LiV₂O₄ spinel (element: Li) was studied in r2SCAN meta-GGA, where its average lithium insertion voltage equals 2.06 V. Within r2SCAN+U, VO(AsO₄) (vanadyl arsenate) (P1, No. 1) (element: Li) is found to have an average lithium insertion voltage of 3.82 V and an interstitial lithium storage capacity of 64 mAh/g.